DFT results

MoGeSi in I4mm / GGA-PBE / V/N: 14.5 Å³ per atom